Nb segregant at the Ta-terminated Cu(111)/WC-type TaN(0001) coincidence interface, one solute atom per 0.66 nm², with TaN strained -0.6% and -0.6% to fit a 4:3 surface-cell match at 30° rotation / RPBE (remark: the same calculation in r2SCAN missed its lab check; an idealized interface, with no sites tried inside the TaN; the conductor would break within itself first) / Rice-Wang strengthening energy per solute atom (positive = strengthening, negative = embrittling), solute remaining on the Cu surface 0.74 eV